Computed values

Within a mean-field microkinetic model on rev-vdW-DF2 (worse than guessing on published processes), thermal-mode ALD Ru on Ru(0001) (precursor: RuH₂(PF₃)₄, co-reactant: (CH₃)₂NNH₂) (doses: 10 Pa for 2 s then 100 Pa for 10 s, with 5 s purges) (remark: this model missed its lab check; unlimited, CVD-like growth from an endless supply of gas, with solid C favoured) is found to have a net Ru growth per cycle (200 °C) of 0.40 atoms/nm².
thermal ALD of RuAl on Al-terminated RuAl(100) from Ru(acac)3, then AlH(CH3)2 (doses: 10 Pa for 2 s then 100 Pa for 10 s, with 5 s purges, acac: acetylacetonate) was studied in a mean-field microkinetic model on r²SCAN+rVV10//rev-vdW-DF2 (worse than guessing on published processes) (remark: this model missed its lab check; the model has no sink for the precursor's carbon, so any that stays limits growth; saturation is unsure, as dense layers rebuild the surface; the cycles deposit an excess of the co-reactant's metal, off the film's composition, with solid Al2O3 favoured; the co-reactant alone keeps depositing its own metal), where its net Ru growth per cycle (400 °C) equals 1.5 atoms/nm².